First-principles data

Formula	Space group	Case	Theory	Remark	Result
amorphous InGaZnO4 surface at a coverage of 6.9 OH per nm²	-	surface O atom (bonded to Ga and Zn, and to Ga of the adsorbate; 0.6 Å below the adsorbate-free surface's top heavy atom) beside reacted GaMe3 (split into C2H6Ga (on O) and CH3 (on Ga)), θ = 0.86 nm⁻²	HSE06 ΔSCF on r²SCAN+rVV10 geometries	its lab check passed, but had no case like this; one small patch, and a learned potential made the glass; the surface is metastable, as it has a lower form; other products may be lower	core-level O 1s binding energy (from the vacuum level of the adsorbate-free surface, calibrated to one measured line) 535.13 eV; core-level O 1s binding-energy shift (relative to the substrate's own line) 0.60 eV
4H-silicon carbide	-	W_Si, 4H polytype, charge +1, spin 1/2, on the quasi-cubic site of Si, about Cs symmetry, nucleus: Si with 4 C at 1.87 to 1.90 Å, 3.14 Å from the atom with the most spin, mean of 2 alike	HSE06	-	net spin on the atom (in its Voronoi cell) 0.008 electrons; net s spin on the atom (in its PAW sphere) 0.002 electrons; net p spin on the atom (in its PAW sphere) 0.003 electrons
elementary step SiI3CH3* → SiI2CH3* + I* on Si-terminated MoSi2(10-11) (hexagonal phase)	-	-	RPBE//rev-vdW-DF2	not checked against measurements; the surface itself rearranges	reaction energy (each species adsorbed separately) -0.58 eV
adsorbate-free (111) surface of CoSi2 with Si/Co/Si as its top three atomic layers	-	surface Co atom (bonded to 7 Si, and to Si of the adsorbate; 0.4 Å below the adsorbate-free surface's top heavy atom) beside reacted SiMeCl3 (split into CH3Cl2Si (on Co and Si) and Cl (on Co and Si)), θ = 0.91 nm⁻²	r²SCAN ΔSCF on r²SCAN+rVV10 geometries	its lab check passed, but had no case like this; its calibration, in a metal, may not carry over; other products may be lower	core-level Co 2p3/2 binding energy (from the Fermi level, calibrated to one measured line) 778.82 eV
amorphous HfO2 with 6.7 F per nm²	-	ligand transfer F* + HCOOH → HCOO* + HF, which hands HCOO to a top Hf atom (originally bonded to 5 F and 1 O), 1.19 nm² cell	transition-state theory on r²SCAN+rVV10	this method missed its lab check on barriers; a lower path may exist; one patch of a glass that a learned potential made; the barrier may be largely the molecule's release from another site; the products lie above the transition state; the surface is metastable, as it has a lower form	log10 of the rate of crossing the barrier in s⁻¹ (from the gas at 1 Torr, per free site, 350 °C) 3.5; log10 of the rate constant of crossing the barrier in s⁻¹ (from the adsorbed state, 150 °C) 0.2; log10 of the rate constant of crossing the barrier in s⁻¹ (from the adsorbed state, 250 °C) 2.6; log10 of the rate constant of crossing the barrier in s⁻¹ (from the adsorbed state, 350 °C) 4.2
pristine Cu(111)	-	reaction Ru(tmm)(CO)3 → Ru(tmm)(CO)2* + CO* (Ru(tmm)(CO)3 = tricarbonyl(trimethylenemethane)ruthenium) at a full inhibitor layer of 1-hexyne (bound by BuCCH → C6H9* + ½ H2; 6.1 per nm²), less one molecule per cell,, A = 1.48 nm² per cell	r²SCAN+rVV10	the inhibitors move aside, over an unknown barrier	Bader charge of the reacting Cu atom at the transition state 0.08 e; Bader charge of the reacting Ru atom at the transition state 0.68 e; Bader charge of the reacting C atom at the transition state 0.69 e
antipolar orthorhombic (Pbca) Hf0.75Zr0.25O2 with uncompensated vacancies on 1.56% of the O sites	-	stress-free, one quasi-random Hf24Zr8O63 cell	LDA	not checked against measurements	shortest edge of the pseudocubic cell 4.958 Å; middle edge of the pseudocubic cell 4.999 Å; longest edge of the pseudocubic cell 5.186 Å
AlN in the sodium chloride structure with Be occupying 12.5% of the cation positions and 4.17% of the N positions left vacant to balance the charge	-	σ = 0, single SQS configuration, Al42Be6N46	r²SCAN+rVV10	-	effective coordination number of Al 5.7; mean bond length of Al 2.001 Å; effective coordination number of Be 3.7; mean bond length of Be 1.816 Å; effective coordination number of N 5.6; mean bond length of N 1.980 Å
magnesia (MgO)	-	Co_Mg, 1E20 defects/cc, defect charge +1, free-carrier scattering off	HSE06 (partly with r²SCAN force constants) + T-matrix and Boltzmann transport	the same calculation in r2SCAN missed its lab check on dopants that give free carriers	mean phonon-defect scattering rate from the mass change alone (2 THz) 0.22 ns⁻¹; mean phonon-defect scattering rate from the mass change alone (3 THz) 1.5 ns⁻¹; mean phonon-defect scattering rate from the mass change alone (4 THz) 8.2 ns⁻¹; mean phonon-defect scattering rate from the mass change alone (6 THz) 150 ns⁻¹; mean phonon-defect scattering rate from the mass change alone (8 THz) 40 ns⁻¹; mean phonon-defect scattering rate from the mass change alone (12 THz) 18 ns⁻¹
Fe/1H-MoSe2 monolayer with one upper-face Se monovacancy (one Fe atom, no substrate)	-	adatom binding site reached from the lower side	r²SCAN+rVV10	this method missed its lab check	height above the sheet's mid-plane -2.68 Å
LaNi2Al3	Cmcm	r²SCAN geometry, cell setting with c < b < a	r²SCAN + Boltzmann transport with a constant mean free path	this method missed its lab check; the mean Hall coefficient's sign depends on the scattering that is assumed; the bands' parts of the mean Hall coefficient nearly cancel, so unequal scattering could change even its sign	ordinary weak-field Hall coefficient at 295 K (negative if electron-like) (field along a) 3.23 ×10⁻¹⁰ m³/C; ordinary weak-field Hall coefficient at 295 K (negative if electron-like) (field along b) 2.20 ×10⁻¹⁰ m³/C; ordinary weak-field Hall coefficient at 295 K (negative if electron-like) (field along c) -6.78 ×10⁻¹⁰ m³/C; ordinary weak-field Hall coefficient at 295 K (negative if electron-like) (averaged over directions) -0.449 ×10⁻¹⁰ m³/C
monoclinic (P21/c) Hf0.5Zr0.5O2	-	clamped to the polar phase's (011) plane at +3% biaxial strain, in its own lowest orientation, one quasi-random Hf16Zr16O64 cell	r²SCAN+rVV10	-	monoclinic angle 95.1 degrees; volume per cation site 33.46 Å³; mean in-plane stress (positive if tensile) -0.2 GPa
Al2O3-on-Al0.25Ga0.75N heterostructure with (0001) substrate orientation	-	N atom (bonded to 4 Ga at 1.93 to 1.95 Å; 1.5 Å into the Al0.25Ga0.75N from the interface at the Ga face (0001) of Al0.25Ga0.75N) in a stack	r²SCAN ΔSCF on HSE06 geometries	atoms' shifts narrowly missed their lab check; one small model of the interface; the glass has partly ordered	core-level N 1s binding-energy shift (relative to the mean line inside the Al0.25Ga0.75N) 0.13 eV
reactant complex of the gas-phase reaction Al(CH3CH(CH3)O)(CH3)2 + Si(NH2)(OSiH3)3 → Al(NHSi(OSiH3)3)(CH3CH(CH3)O)(CH3) + CH4	-	singlet; second reactant: a molecular model of an amino group on oxide; surface modeled: silicon oxynitride	ωB97X-D3(BJ)	-	Al-C distance (bond that the reaction breaks) 1.97 Å; Al-C Mayer bond order (bond that the reaction breaks) 1.16; H-N distance (bond that the reaction breaks) 1.02 Å; H-N Mayer bond order (bond that the reaction breaks) 0.90; Al-N distance (bond that the reaction forms) 2.04 Å; Al-N Mayer bond order (bond that the reaction forms) 0.56
the reaction AlI3* → AlI2* + I* on Mo(111)	-	-	rev-vdW-DF2	this method puts whole depositions too far uphill	reaction energy (each species adsorbed separately) -0.62 eV
amorphous SiO2 with 4.1 OH per nm²	-	band of the rock of CH3 bonded to C (mixed with the C-C stretch of CH3 bonded to C; the higher in wavenumber of 2 such; 2 modes per cell) at the reacting site after the step O-H* + O-Hf(NEtMe)3* → (O)2Hf(NEtMe)2* + HNEtMe (earlier: Hf(NEtMe)4 binds at O-H and loses NEtMe as HNEtMe), 1.5 nm² cell	rev-vdW-DF2	not checked against measurements; one small patch, and a learned potential made the glass; the product may have lower forms	infrared intensity (per cell, field normal to the surface) 4.2 km/mol